Simulation summary

With r²SCAN+rVV10, we obtain for Fm-3m Al(110) on C2/c LuNbO4(010) a shortest distance across of 1.83 Å and an interface dipole of 0.198 eV.
With r²SCAN+rVV10, we obtain for a Re(10-10)/monoclinic Al₂O₃(100) junction a shortest distance across of 2.21 Å and an interface dipole of 1.33 eV.
With r²SCAN+rVV10, we obtain for a TiN(100)/KSmS₂(0001) junction, fit 2 a shortest distance across of 3.11 Å and an interface dipole of 0.619 eV.
Calculations on a MnPd(101)/CaAl₄O₇(100) junction with r²SCAN+rVV10 yield a shortest distance across of 1.96 Å and an interface dipole of 2.20 eV.
With r²SCAN+rVV10, we obtain for a RuB₂(100)/BaSi₂O₅(100) junction a shortest distance across of 2.31 Å and an interface dipole of 2.04 eV.
Calculations on an InSb(111)A/WS₂(0001) junction with r²SCAN+rVV10 yield a shortest distance across of 3.33 Å.
Calculations on a HfTe₃(10-1)/zinc-blende BN(110) junction with r²SCAN+rVV10 yield a shortest distance across of 3.05 Å and an interface dipole of 0.0442 eV.
With r²SCAN+rVV10, we obtain for a Cr₂AlC(0001)/LaSeF(0001) junction a shortest distance across of 2.34 Å and an interface dipole of -0.0179 eV.
Calculations on a ScSi(010)/Ti₈C₅(01-12) junction with r²SCAN+rVV10 yield a shortest distance across of 1.93 Å.
Calculations on an Al(110)/Dy₂O₂Te(103) junction with r²SCAN+rVV10 yield a shortest distance across of 1.86 Å and an interface dipole of 1.11 eV.
Calculations on a TaB₂(0001)/BeAl₂O₄(100) junction, fit 2 with r²SCAN+rVV10 yield a shortest distance across of 2.35 Å and an interface dipole of 1.48 eV.
With r²SCAN+rVV10, we obtain for a CuAl(001)/RbLaO₂(0001) junction a shortest distance across of 3.23 Å and an interface dipole of 2.67 eV.
Calculations on an Au(111)/Nb₂O₅(100) junction with r²SCAN+rVV10 yield a shortest distance across of 2.57 Å and an interface dipole of 0.424 eV.
Calculations on a hexagonal YSi₂(10-10)/CaCl₂(100) junction with r²SCAN+rVV10 yield a shortest distance across of 2.77 Å and an interface dipole of -0.666 eV.
With r²SCAN+rVV10, we obtain for a NbPd₃(001)/Al₅C₃N(0001) junction a shortest distance across of 2.24 Å and an interface dipole of 1.62 eV.
With r²SCAN+rVV10, we obtain for I4/mcm Mo5Ge3(110) on P21/c HfO2(10-1) a shortest distance across of 1.97 Å and an interface dipole of 0.935 eV.
With r²SCAN+rVV10, we obtain for a TbTe(100)/AgGaSe₂(101) junction a shortest distance across of 2.85 Å and an interface dipole of -1.15 eV.
With r²SCAN+rVV10, we obtain for an YCu₅(0001)/AlInAs₂(001) [zincblende (100)] junction a shortest distance across of 2.34 Å and an interface dipole of 0.237 eV.
Calculations on a LaNi₂(110)/Ba₃MgNb₂O₉(11-20) junction with r²SCAN+rVV10 yield a shortest distance across of 1.89 Å and an interface dipole of -0.0892 eV.
With r²SCAN+rVV10, we obtain for a Cu₂SnTe₃(010)/AgInS₂(101) junction a shortest distance across of 2.29 Å and an interface dipole of -0.635 eV.
With r²SCAN+rVV10, we obtain for an Au(100)/Ba₂CaWO₆(001) junction a shortest distance across of 2.19 Å and an interface dipole of 2.54 eV.
Calculations on a ThNi₂(0001)/SrMg₂N₂(0001) junction with r²SCAN+rVV10 yield a shortest distance across of 1.92 Å and an interface dipole of 2.56 eV.
Calculations on P-3m1 TiTe2(0001) on P63mc CdS(11-20) with r²SCAN+rVV10 yield a shortest distance across of 3.45 Å and an interface dipole of -0.342 eV.
Calculations on Cmcm TiSi2(010) on P4/nmm AgLaOS(001) with r²SCAN+rVV10 yield a shortest distance across of 2.48 Å and an interface dipole of -0.162 eV.
With r²SCAN+rVV10, we obtain for a NiB(010)/orthorhombic perovskite BaTiO₃(100) junction a shortest distance across of 1.94 Å and an interface dipole of 0.794 eV.
With r²SCAN+rVV10, we obtain for a ZrC(100)/TaAs(001) junction a shortest distance across of 2.09 Å and a contact potential of -0.0484 eV.
With r²SCAN+rVV10, we obtain for an Au(100)/RuSb₂(101) junction a shortest distance across of 2.67 Å and an interface dipole of 0.412 eV.
With r²SCAN+rVV10, we obtain for a Ta₃B₂(111)/BeAl₂O₄(100) junction a shortest distance across of 2.00 Å and an interface dipole of 1.30 eV.
Calculations on Pm-3m SrTl(100) on C2/m Sc2Si2O7(110) with r²SCAN+rVV10 yield a shortest distance across of 2.48 Å and an interface dipole of -0.275 eV.
With r²SCAN+rVV10, we obtain for a MgSb₂O₆(001)/trigonal SiO₂(10-11) junction, fit 3 a shortest distance across of 1.66 Å.
Calculations on Fd-3m ZrMo2(111) on C2/c Nb2O5(100) with r²SCAN+rVV10 yield a shortest distance across of 2.12 Å and an interface dipole of -1.35 eV.
Calculations on a Ni₅Ge₃(100)/Xe(110) junction with r²SCAN+rVV10 yield a shortest distance across of 3.38 Å and an interface dipole of 0.358 eV.